Simulation summary

crystal; system; method; remark; surface excess stress per side of the slab, parallel to the 5.06 Å cell axis (negative if compressive) [N/m]; excess stress per surface transverse to the 5.06 Å cell edge (positive values tensile) [N/m]; absolute off-diagonal in-plane component of the excess stress tensor per face, with one axis along the 5.06 Å cell edge [N/m]
unsupported 6-cation-layer (001) slab cleaved from ferroelectric o-ZrO2 (Pca21); polar axis c, with 2 × (O replaced by NH) on each face per 27 Å² cell, faces named by its polarization as cut; r2SCAN+rVV10; "not checked against measurements; the film left that phase as it relaxed, and what it became depends on the search"; 0.45; 7.26; 3.52
a free-standing (110) film of 3 cation layers cut from tetragonal (P42/nmc) Hf0.5Zr0.5O2; indexed on a 3.6 × 3.6 × 5.2 Å cell, Hf and Zr in alternate planes, bare; r2SCAN+rVV10; "not checked against measurements; the film left that phase as it relaxed, and what it became depends on the search"; 0.72; 1.60; 0.03